{"formula": "B(10-11) [R-3m]/GeS(100) [Pnma] junction", "xc": "r2SCAN+rVV10 with HSE06 band edges", "valence offset (film less substrate) [eV]": 1.15, "conduction offset (film less substrate) [eV]": 1.52}
{"formula": "I4/m CsAgO(110) on R-3m KYS2(10-14)", "xc": "r2SCAN+rVV10 with HSE06 band edges", "valence offset (film less substrate) [eV]": -0.46, "conduction offset (film less substrate) [eV]": -0.98}